Calculated properties

With DFT-r2SCAN, we obtain for CoFeYGe₂ (No. 119) a volume of 16 Å³/atom.

Calculations on YRbTe₂ (No. 194) with DFT-HSE06 yield a computed Eg (direct) of 2.91 eV.

With VASP (PBEsol with hybrid band edges), we obtain for c-GaN with 10^15.2 cm⁻³ of Mg incorporated during growth (800 °C, anion share 1, 10^−1 bar hydrogen) and a subsequent anneal at 800 °C (remark: hydrogen from H2 or its compound with the anion, whichever gives it the lower chemical potential) an acceptor binding energy of 0.127 eV.

Calculations on Zn₂SiSe₄ (No. 82) with r2SCAN+rVV10 yield an E_form of -0.7 eV/atom.

Calculations on SnPtPd₄P (No. 51) with DFT-r2SCAN yield an E_form of -0.5 eV/atom.

With DFT-r2SCAN, we obtain for the (211) face of Be₄P₆N₁₂Te (No. 217) (remark: may be polar) a surface energy per unit area of 2.0 J m-2.

With DFT-r2SCAN, we obtain for AuRhMg (No. 129) (remark: the magnetic order is undecided) a net spin moment of 0.0 μB/atom.

With DFT-r2SCAN, we obtain for Zn₂MoWC (No. 156) a net spin moment of 0.0 μB/atom.

With r2SCAN+rVV10, we obtain for RbLuZnTe3 (Cmcm) a net spin moment of 0.0 μB/atom.

Calculations on Pb₆HBr₁₃ (No. 12) with r2SCAN+rVV10 yield a computed energy gap of 2.3 eV.

Calculations on the H₂P-Si(O)-Si-H dimer structure (ε = +0.5%) with VASP (PBE, half hole) yield an O 1s CLS of -1.71 eV and a shift in 2p binding energy of the Si atom on the left of 0.58 eV.

Calculations on ZrIn₂Br₆ (No. 87) with r2SCAN+rVV10 yield a density of 4.70 g cm⁻³, an energy above the lowest-energy combination of other phases of 5 meV per atom and an E_coh of 3.48 eV/atom.